Simulation summary

Hf₃Ta₉In₁₀ [C2/m]
functional: r2SCAN
remark: doubtful: it includes the strain energy of another functional's geometry
energy relative to the composition-weighted average of Ta₆In₅ and Hf₆In₅ in their P63/mmc forms: -2.036 meV/atom